First-principles data

Q: What does r²SCAN give for cleavage fracture on (111) planes in CdSe (cadmium(II) selenide) (F-43m, cubic) (interlayer spacing 2.65 Å at the cut, Cd termination on one face and Se on the other)?
A: The surface broken bond density D_b is 6.1 per nm² and the constrained (uniaxial-strain) modulus M normal to the plane is 82 GPa.

Q: What does r²SCAN give for cleavage fracture on (11-20) planes in Zn (zinc metal) (P6_3/mmc, hexagonal) (cleaved between atomic layers spaced 1.30 Å apart)?
A: The surface broken bond density D_b is 54.0 per nm² and the constrained (uniaxial-strain) modulus M normal to the plane is 210 GPa.